DFT results

- the reaction RhH(PF3)4(g) + SiH3CH3(g) → RhSi(s) + 4 PF3(g) + 3/2 H2(g) + CH4(g): CCSD(T) with measured sublimation enthalpies and rev-vdW-DF2's formation energy of the solid reaction enthalpy ΔH at T = 298 K -0.18 eV
- diamond cubic Si (Fd-3m), C on Si's site next to interstitial Cr, charge 0, spin 2, about Cs symmetry, nucleus: C with 3 Si at 1.91 to 1.94 Å and 1 Cr at 2.08 Å, part of the defect, 2.08 Å from the atom with the most spin: PBEsol on HSE06 geometries local spin population from Voronoi analysis 0.005 electrons